Cs3ZnBr5 (I4/mcm), (310) surface plane by r²SCAN+rVV10 → surface energy σ 0.23 J/m2